DFT results

* B3Ca4GdO10 in Cm: LAK μ_spin(Gd) 6.90 μB
* GdAg2 in I4/mmm: vdW-DF-cx μ_spin(Gd) 6.99 μB
* GdPt2 in Fd-3m: vdW-DF3-opt2 μ_spin(Gd) 6.93 μB
* half-Heusler BiGdPd: PBE μ_spin(Gd) 6.96 μB
* CsGdTe3Zn in Cmcm: rVV10 μ_spin(Gd) 6.89 μB
* Ba2GdInSe5 in Cmc21: BLYP μ_spin(Gd) 6.88 μB
* Gd(NO3)(OH)2 in P21: PBE μ_spin(Gd) 6.84 μB
* F6GdK3 in P21/c: BEEF-vdW μ_spin(Gd) 6.82 μB
* GdIn3 in Pm-3m: BEEF-vdW μ_spin(Gd) 7.00 μB
* Ba3Gd2P4S16 in Pbcn: vdW-DF3-opt2 μ_spin(Gd) 6.89 μB
* GdRh2 in Fd-3m: optB86b-vdW μ_spin(Gd) 6.97 μB
* AgGdGe in P-62m: B3LYP μ_spin(Gd) 7.10 μB